Calculated properties

## gaseous Sn(hmds)2, hmds: bis(trimethylsilyl)amido
PBE0-D3(BJ) results
μ: 0.46 D
HOMO energy, E_HOMO: -6.23 eV
calculated HOMO-LUMO energy gap: 4.31 eV
zero-point vibrational correction: 1201.2 kJ mol⁻¹
molar entropy under standard conditions of pressure, 298 K: 845 J/(mol K)
strongest IR band position (harmonic): 869 cm-1

## non-crystalline In-Zn oxide of metal composition In:Zn = 1:1, O atom (of a hydroxyl; neighbours Zn at 2.17 Å (which has 5 O), In at 2.28 Å (6 O), In at 2.30 Å (6 O); H at 0.972 Å; 0.97 Å from the defect) at interstitial H (charge -1; as a hydroxyl; nearest metals In at 2.3 Å, In at 2.7 Å, Zn at 2.8 Å, In at 2.8 Å and Zn at 3.0 Å)
r2SCAN ΔSCF results
remark: a learned potential made the glass; it may ionize in a larger cell; metals trap two of the electrons, and in HSE06 such forms are almost never as stable as charge +1; includes a lasting rearrangement of the glass; without the cell's charged background, about 0.2 eV higher per unit of positive charge
O 1s chemical shift in binding energy, referenced to the average of all O sites in the defect-free film: 1.24 eV

## tetragonal (P42/nmc) Hf0.5Zr0.5O2 with Co on 3.12% of the cation sites and compensating vacancies on 1.56% of the O sites, stress-free, one quasi-random Zr16Hf15CoO63 cell
r2SCAN meta-GGA results
remark: the same calculation in r2SCAN+rVV10 missed its lab check
relative energy with respect to the ferroelectric Pca2_1 phase: 40.3 meV per formula unit

## non-crystalline In-Ga oxide of metal composition In:Ga = 3:1, O atom (bonded to 3 In at 2.02 to 2.21 Å), quenched structure 1, no defects
r2SCAN meta-GGA results
remark: such values missed their lab check; a learned potential made the glass
¹⁷O quadrupolar coupling constant C_Q: 5.10 MHz
quadrupolar asymmetry parameter η_Q: 0.39

## CCN* → C2* + N* on Ru(0001)
RPBE//rev-vdW-DF2 results
remark: not checked against measurements
reaction energy with each species adsorbed separately: -0.44 eV

## Σ11 (332)[1-10] symmetric tilt grain boundary in diamond-cubic Ge
r2SCAN meta-GGA results
remark: not checked against measurements; may depend on the cell's size
GB energy: 0.363 J/m^2
excess volume per unit area: 0.04 Å

## the gas-phase dissociative ionization e⁻ + MgCp(SMe) → Mg(SMe) + Cp⁺ + 2 e⁻
r2SCAN-D4//ωB97X-D3(BJ) results
remark: not checked against measurements
thermodynamic threshold (T = 0 K): 11.61 eV

## aqueous [Ag(CN)2]⁻, linear, singlet, ligand bound by 2 C; ligand, in any protonation state: cyanide
B3LYP-D4/C-PCM with no outer waters results
Ag–C(ligand) bond length: 2.062 Å

## ion-pair production in the gas phase (e + SbOCl2 → SbOCl⁺ + Cl⁻ + e)
r2SCAN-D4//ωB97X-D3(BJ) results
remark: not checked against measurements
thermodynamic threshold (T = 0 K): 8.20 eV

## non-crystalline Ga-Zn oxide of metal composition Ga:Zn = 1:5, O atom (bonded to 1 Ga and 2 Zn at 1.83 to 2.00 Å), quenched structure 2, no defects
HSE06 on r2SCAN geometries results
remark: such values missed their lab check; a learned potential made the glass
¹⁷O quadrupolar coupling constant C_Q: 5.08 MHz

## hexagonal boron nitride, gallium-for-boron substitution
DD-RSH-CAM results
most positive stable charge state: 1 e
lowest stable charge state q: -2 e

## A15 Nb3Ga in Pm-3n, r2SCAN structure
HSE06 + Boltzmann transport with a constant mean free path results
remark: not checked against measurements; the lattice has imaginary phonons at 295 K in one or more functionals
orbital MR (B ⊥ I, Bλ = 100 T nm, three-axis average): 3.1 %
orbital MR (B ⊥ I, Bλ = 1000 T nm, three-axis average): 65 %
longitudinal orbital MR (three-axis average, field × mean free path = 100 T nm): 1.1 %
longitudinal orbital MR (three-axis average, field × mean free path = 1000 T nm): 10 %

## 4H-carborundum in P63mc, vacant silicon site, Si site with quasi-cubic stacking, spin magnetic moments of 3 μB in the -1 charge state and 2 μB in the -2 charge state, with the -1 state in a metastable atomic configuration
r2SCAN + one-dimensional multiphonon theory with HSE06 coupling results
remark: the carrier changes its orbital on the way; from an extrapolated curve; such values missed their lab check badly, and real capture can be far faster
electron trapping cross-section at 300 K, direct multiphonon mechanism, trap charge -1 before capture: 3.4e-19 cm²

## wurtzite GaN with Er on 8.33% of the cation sites, stress-free, one quasi-random Ga44Er4N48 cell
DFT (PBEsol) results
remark: the same calculation in r2SCAN+rVV10 missed its lab check
electronic dielectric constant in the basal plane: 6.05
ε_zz^∞ (z ∥ c): 6.23

## gas-phase reaction InBr3(AsH3) → InBr3 + AsH3
ωB97M-V//PBE0-D3(BJ) results
remark: this method missed its lab check
bond dissociation enthalpy at 298 K: 48.7 kJ mol⁻¹
ΔG_rxn at 298 K and 1 bar: 9 kJ mol⁻¹
ΔG_rxn at 500 K and 1 bar: -21 kJ mol⁻¹
ΔG_rxn at 700 K and 1 bar: -50 kJ mol⁻¹

## RuAl in Pm-3m, F on Al's site
RPBE results
remark: not checked against measurements
formation energy relative to the most stable F site in the extreme Ru-rich limit, where a native defect has zero formation energy: 1.45 eV
formation energy relative to the most stable F site in the extreme Al-rich limit, where a native defect has zero formation energy: 3.53 eV
E_f − E_f,min for F sites at mid-range chemical potentials: 2.49 eV

## breaking of the Si-O bond in a cluster model of SiO2, Si(OH)3-OSiH3, on reaction with F⁻ in the aqueous phase, explicit solvation by 6 further H2O, 1 mol dm⁻³ etchant, by an associative mechanism
LC-ωPBE-D3(BJ)/SMD//B3LYP-D4 results
remark: this method missed its lab check; the change with temperature is unreliable
common logarithm of the transition-state theory (TST) rate per bond per second in 1 molar etchant at 80 °C: 1.3

## solid C6H16Cl2GeN2 (SMILES CN(C)CC[N+](C)(C)[Ge-]([Cl])[Cl]), crystalline molecular solid, P21/c symmetry, primitive-cell Z = 4
r2SCAN+rVV10//rev-vdW-DF2 results
remark: the same calculation in rev-vdW-DF2 missed its lab check on differences between like compounds
energy of sublimation in the static-lattice approximation: 124.8 kJ mol⁻¹
ΔH_sub(298 K) estimated as ΔE_static − 2RT: 119.9 kJ mol⁻¹

## AlMe2Cl adsorbed on Si(100)-(2×1), with one OH and one H on each dimer, and every OH on the same side of the row, 0.85 intact molecules per nm²
RPBE-D3//r2SCAN+rVV10 results
remark: not checked against measurements
adsorption energy relative to half a free dimethylaluminium chloride molecule, [AlMe2Cl]2: -0.75 eV

## gas-phase conversion of NbF5 to Nb(CH3O)F4 via protonolysis by CH3OH with release of HF
transition-state theory with Eckart tunneling on PW6B95-D3(BJ)//ωB97X-D3(BJ) results
remark: the same calculation in ωB97M-V missed its lab check on rates
base-10 logarithm of the limiting high-pressure rate constant k_∞ in cm³ molecule⁻¹ s⁻¹ at 100 °C: -14.5
base-10 logarithm of the limiting high-pressure rate constant k_∞ in cm³ molecule⁻¹ s⁻¹ at 200 °C: -14.4
base-10 logarithm of the limiting high-pressure rate constant k_∞ in cm³ molecule⁻¹ s⁻¹ at 300 °C: -14.2
base-10 logarithm of the limiting high-pressure rate constant k_∞ in cm³ molecule⁻¹ s⁻¹ at 400 °C: -14.1

## initially clean a-HfO2 after O → 2 Br exchange at 2.5 O sites per nm², reaction O(surface) + 2 HBr(g) → 2 Br(surface) + H2O(g), surface area of 1.20 nm² per cell
RPBE//r2SCAN+rVV10 results
remark: not checked against measurements; a rebuilt layer, which a real surface needn't reach; one patch of a glass that a learned potential made
mean ΔE_rxn from zero up to this coverage: -0.92 eV
average ΔE of reaction over the coverage range from 0.8 per nm² to the present coverage: -0.50 eV

## gas-phase reaction SbMe2(SMe) → SbMe2 + SMe
a collision-limit estimate on r2SCAN-D4//PBE0-D3(BJ) results
remark: not checked against measurements
upper limit of log10 k∞ (k∞ in s⁻¹) at 200 °C: -8.5
upper limit of log10 k∞ (k∞ in s⁻¹) at 300 °C: -3.9
upper limit of log10 k∞ (k∞ in s⁻¹) at 400 °C: -0.7

## dissociative ionization of gaseous AsCl2 into AsCl + Cl⁺ + 2 e⁻ by electron impact
PBE0-D3(BJ)//ωB97X-D3(BJ) results
remark: not checked against measurements
thermodynamic threshold (T = 0 K): 16.18 eV

## HfF4(100), reaction Hf(NMe2)4* → Hf vacancy + Hf(NMe2)4(g) at a top Hf atom (originally bonded to 6 F), 1.52 nm² cell
HSE06-D3(BJ)//r2SCAN+rVV10 results
remark: not checked against measurements
E_des of the etch product: 3.39 eV

## an O vacancy near the interface of amorphous Al2O3 on amorphous InGaZn4O7, 6.4 Å into the amorphous InGaZn4O7 from interface 1, total charge +2, reaction: H in the O vacancy + H on a nearby anion → the vacancy + H2
r2SCAN meta-GGA results
remark: one path at one site in one model; the products have a lower arrangement; not checked against measurements
ΔE = E_final − E_initial: 1.11 eV

## Br⁻ production by DEA to gas-phase RuBr2(CO)4 with RuBr(CO)4 as the neutral fragment
r2SCAN-D4//ωB97X-D3(BJ) results
remark: not checked against measurements
thermodynamic threshold (T = 0 K): -0.70 eV

## atomic F adsorbed on Pt(111), with a quarter layer of O in fcc hollows (2×2), 0.94 adsorbates per nm²
r2SCAN+rVV10 results
remark: not checked against measurements; the program warned about an electronic state
adsorption energy (negative if bound): -3.01 eV
adsorption energy per half F2 molecule consumed, free F2 as reference: -2.15 eV

## Ga vacancy near the interface of Al2O3 on GaN(0001), 0.8 Å inside GaN from its Ga-polar (0001) interface with Al2O3 (interface 1), bonded to 3 N and 1 O
r2SCAN meta-GGA results
remark: one site in one model; the defect moves or rebonds away from this site; includes a wider rearrangement of the stack; not converged with the cell's size; the same calculation in HSE06 missed its lab check
(+3/+2) charge transition level above the VBM of GaN: 0.94 eV
(+2/-2) charge transition level above the VBM of GaN: 1.06 eV

## 2H-MoSe2 in P63/mmc, P on Mo's site
HSE06 hybrid DFT results
remark: a charge may not be stable; this method missed its lab check on levels
zero-phonon line for electron capture in charge state 0: 0.95 eV
Franck–Condon shift for electron capture at charge 0: 0.05 eV
photoluminescence peak energy for radiative recombination of a conduction-band electron with the defect in charge state 0: 0.90 eV
luminescence band width at 300 K for capture of an electron by the defect with charge 0: 0.12 eV

## HF adsorbed on GaN(0001), with H on three in four of the top Ga atoms, 0.95 intact molecules per nm²
r2SCAN+rVV10 results
remark: not checked against measurements; the slab has an unscreened polarization field
adsorption energy (negative if bound): -0.88 eV

## transition state in the aqueous cleavage of the Si-Cl bond of Si(OH)3-Cl by OH⁻, 3 further explicit waters, etchant at 1 mol/L, direct path with no adduct; at this point: Si-O forms, Si-Cl breaks and 2 H transfers
B3LYP-D4/C-PCM results
Si–Cl_LG distance (LG: leaving group): 2.282 Å
modulus of the imaginary frequency ω_i: 153 cm-1
r(Si–O, forming): 2.183 Å
attack angle relative to the bond to the leaving group: 171 °

## orthorhombic hafnium zirconate (HfZrO4) in Cmmm, interstitial boron atom, growth conditions chosen to minimise the dopant's formation energy, B chemical potential -0.18 eV referenced to the element
r2SCAN with HSE06 band edges results
remark: a lower state may be missing; the host itself is unstable; the chemical potentials are unsure; not checked against measurements
ΔE_f(q = -4) with the Fermi energy at the VBM: 22.38 eV
midgap formation energy: -1.28 eV